Simulation summary

| Formula | Symmetry | System | Method | Result |
|---|---|---|---|---|
| trigonal InAlN2 | P3m1 | - | PBE | a-axis lattice constant 3.347 Å; length of lattice vector c 16.41 Å; ρ_calc 5.313 g/cc; mean nearest-neighbor separation 1.992 Å; min. Al–1NN distance 1.883 Å; largest Al–ligand distance in the first coordination shell 2.007 Å |
| HfTiSe4 | - | freestanding sheet | r2SCAN | a-axis lattice constant 3.677 Å; unit-cell parameter b 6.367 Å; mean nearest-neighbor separation 2.594 Å; thickness between the outermost atoms 3.105 Å |